DFT results

the reaction cyclo[CH(SiCl)CHCHCHCH]* → (Cp)* + SiCl* on Co/Si-terminated CoSi2(110)
functional: rev-vdW-DF2
remark: this method missed its lab check
barrier height from the adsorbed reactant to the transition state: 0.75 eV

2H-MoTe2, substitutional P impurity at the Mo site
functional: DD-RSH-CAM
d_min(P–Te), q = +1: 2.61 Å
off-center displacement of P (charge state +1): 1.10 Å
d_min(P–Te), q = 0: 2.61 Å
off-center displacement of P (charge state 0): 1.07 Å
d_min(P–Te), q = -1: 2.60 Å
off-center displacement of P (charge state -1): 1.04 Å